Computed values

r2SCAN+rVV10 run on Se2TeTl2 [Imm2] finished: volumetric mass density = 7.74 g/cm³, atomization energy per atom = 2.81 eV/atom, density of states at the Fermi energy = 0.031 per eV per atom
r2SCAN run on hexagonal zirconium monoxide [P-62m] finished: volumetric mass density = 6.93 g/cm³, formation energy with respect to competing phases = -42 meV per atom, density of states at the Fermi energy = 0.03 per eV per atom
r2SCAN run on DyNaO6Ti2 [Pmn2_1] finished: volumetric mass density = 5.72 g/cm³, formation energy with respect to competing phases = 28 meV per atom
r2SCAN run on CuRh2Se4 [Fd-3m] finished: volumetric mass density = 7.11 g/cm³, formation energy with respect to competing phases = -40 meV per atom, atomization energy per atom = 4.04 eV/atom, density of states at the Fermi energy = 0.75 per eV per atom
r2SCAN+D4 run on Cl3LiZr [P-6] finished: volumetric mass density = 3.19 g/cm³, formation energy with respect to competing phases = 230 meV per atom
r2SCAN run on NaS2Ta [P6_3/mmc] finished: volumetric mass density = 6.30 g/cm³, formation energy with respect to competing phases = -35 meV per atom, atomization energy per atom = 5.11 eV/atom
r2SCAN run on BaLiP [P-6m2] finished: volumetric mass density = 3.81 g/cm³, formation energy with respect to competing phases = 39 meV per atom, atomization energy per atom = 3.40 eV/atom
r2SCAN+rVV10 run on Li4H3(OH) [R3m] finished: volumetric mass density = 1.13 g/cm³, formation energy with respect to competing phases = 60 meV per atom, atomization energy per atom = 2.90 eV/atom
r2SCAN+U run on Ni3TeO6 (nickel orthotellurate) [R3] finished: volumetric mass density = 6.36 g/cm³, formation energy with respect to competing phases = -39 meV per atom
PBE run on CeCu2In [Fm-3m] finished: volumetric mass density = 8.22 g/cm³, formation energy with respect to competing phases = 3 meV per atom, atomization energy per atom = 3.68 eV/atom, density of states at the Fermi energy = 1.26 per eV per atom
r2SCAN run on PbHfO3 [Ima2] finished: volumetric mass density = 10.16 g/cm³, formation energy with respect to competing phases = 20 meV per atom, atomization energy per atom = 6.30 eV/atom
r2SCAN+rVV10 run on CH3NH3SnBr3 [Pm] finished: volumetric mass density = 3.25 g/cm³, formation energy with respect to competing phases = 41 meV per atom, atomization energy per atom = 3.39 eV/atom
r2SCAN+rVV10 run on PdO2 (palladium dioxide) [Pnnm] finished: volumetric mass density = 7.41 g/cm³, formation energy with respect to competing phases = -34 meV per atom, atomization energy per atom = 3.89 eV/atom [measured: PdO2 (rutile, P42/mnm): density 7.44 g/cm³ (powder, pycnometric)]
r2SCAN+rVV10 run on Bi2BrS4Y [C2/m] finished: volumetric mass density = 5.96 g/cm³, formation energy with respect to competing phases = 14 meV per atom, atomization energy per atom = 4.04 eV/atom
r2SCAN run on CaCuH [Cmcm] finished: volumetric mass density = 3.56 g/cm³, formation energy with respect to competing phases = 157 meV per atom, atomization energy per atom = 3.01 eV/atom, density of states at the Fermi energy = 0.22 per eV per atom
r2SCAN run on CsCl-type OsZr finished: volumetric mass density = 13.33 g/cm³, formation energy with respect to competing phases = -114 meV per atom, atomization energy per atom = 7.53 eV/atom, density of states at the Fermi energy = 0.18 per eV per atom
r2SCAN+rVV10 run on K3SnSr [Cmcm] finished: volumetric mass density = 1.86 g/cm³, atomization energy per atom = 1.91 eV/atom
r2SCAN run on La3Pt4 [I-43d], NSP calculation finished: volumetric mass density = 11.66 g/cm³, atomization energy per atom = 6.10 eV/atom, density of states at the Fermi energy = 0.49 per eV per atom
r2SCAN run on Al2GeK [P4/nmm] finished: volumetric mass density = 2.99 g/cm³, formation energy with respect to competing phases = 64 meV per atom, atomization energy per atom = 3.12 eV/atom, density of states at the Fermi energy = 0.25 per eV per atom
r2SCAN+rVV10 run on rutile titanium dioxide finished: volumetric mass density = 4.28 g/cm³, formation energy with respect to competing phases = 9 meV per atom, atomization energy per atom = 6.91 eV/atom [measured: density 4.24 g/cm³ (rutile), cohesive energy 6.63 eV per atom (rutile)]
r2SCAN run on β-hafnium oxide phosphate finished: volumetric mass density = 5.50 g/cm³, formation energy with respect to competing phases = 5 meV per atom, atomization energy per atom = 6.58 eV/atom
r2SCAN run on B5CK [Pmc2_1] finished: volumetric mass density = 2.49 g/cm³, atomization energy per atom = 5.81 eV/atom
r2SCAN run on B2C2Li [Pmm2] finished: volumetric mass density = 1.94 g/cm³, atomization energy per atom = 5.92 eV/atom, density of states at the Fermi energy = 0.25 per eV per atom
r2SCAN run on SnTe2 (tin ditelluride) [P-3m1] finished: volumetric mass density = 6.03 g/cm³, formation energy with respect to competing phases = 46 meV per atom, atomization energy per atom = 2.73 eV/atom, density of states at the Fermi energy = 0.29 per eV per atom